DFT results

[r2SCAN] Ti₃Nb₃GeSi₂, slab model of the (101̄0) surface, thickness t ≈ 12 Å (ordered-cell indices), Sn substitution at the outermost Si sites: density of states N(E) averaged over approximately E_F ± 0.2 eV = 0.684 states/eV per atom
[r2SCAN] Sc₂CoAl₃ (P6₃/mmc), (101̄0)-oriented surface, slab thickness = 9.1 Å: density of states N(E) averaged over approximately E_F ± 0.2 eV = 0.641 states/eV per atom